ωB97X-D3(BJ) gives gaseous Mg(OMe) (name: methoxomagnesium) a Hirshfeld charge on the Mg atom of 0.42 e, a Hirshfeld charge on the methoxo ligand of -0.42 e, a Hirshfeld spin population on the Mg atom of 0.97 and a Hirshfeld spin population on the methoxo ligand of 0.03.

ωB97X-D3(BJ) gives gaseous Mg(SMe)2⁺ (doublet, cation of: bis(methanethiolato)magnesium) a Hirshfeld charge on the Mg atom of 0.74 e, a least positive Hirshfeld charge on one methanethiolato ligand of -0.17 e, a most positive Hirshfeld charge on one methanethiolato ligand of 0.43 e, a Hirshfeld spin population on the Mg atom of 0.03, a lowest Hirshfeld spin population on one methanethiolato ligand of 0.01 and a highest Hirshfeld spin population on one methanethiolato ligand of 0.97.

ωB97X-D3(BJ) gives gaseous MgCl⁻ (singlet, anion of: magnesium monochloride) a Hirshfeld charge on the Mg atom of -0.44 e and a Hirshfeld charge on the Cl atom of -0.56 e.

ωB97X-D3(BJ) gives gaseous MgCl(OMe)⁺ (doublet, cation of: chloro(methoxo)magnesium) a Hirshfeld charge on the Mg atom of 0.93 e, a Hirshfeld charge on the Cl atom of -0.27 e, a Hirshfeld charge on the methoxo ligand of 0.35 e, a Hirshfeld spin population on the Mg atom of 0.02, a Hirshfeld spin population on the Cl atom of 0.00 and a Hirshfeld spin population on the methoxo ligand of 0.98.

ωB97X-D3(BJ) gives gaseous Mg(NH2)(OtBu)⁻ (doublet, anion of: amido(tert-butoxo)magnesium) a Hirshfeld charge on the Mg atom of 0.03 e, a Hirshfeld charge on the amido ligand of -0.46 e, a Hirshfeld charge on the tert-butoxo ligand of -0.56 e, a Hirshfeld spin population on the Mg atom of 0.90, a Hirshfeld spin population on the amido ligand of 0.06 and a Hirshfeld spin population on the tert-butoxo ligand of 0.04.

ωB97X-D3(BJ) predicts that gaseous Mg(O2CH)2⁺ (doublet, rearranged, cation of: bis(formato)magnesium) has a Hirshfeld charge on the Mg atom of 0.92 e and a Hirshfeld spin population on the Mg atom of 0.00.

ωB97X-D3(BJ) predicts that gaseous MgI(OH) (name: hydroxoiodomagnesium) has a Hirshfeld charge on the Mg atom of 0.68 e, a Hirshfeld charge on the I atom of -0.29 e and a Hirshfeld charge on the hydroxo ligand of -0.38 e.

ωB97X-D3(BJ) gives gaseous MgCl(OiPr)⁻ (doublet, anion of: chloro(isopropoxo)magnesium) a Hirshfeld charge on the Mg atom of 0.06 e, a Hirshfeld charge on the Cl atom of -0.50 e, a Hirshfeld charge on the isopropoxo ligand of -0.57 e, a Hirshfeld spin population on the Mg atom of 0.91, a Hirshfeld spin population on the Cl atom of 0.05 and a Hirshfeld spin population on the isopropoxo ligand of 0.04.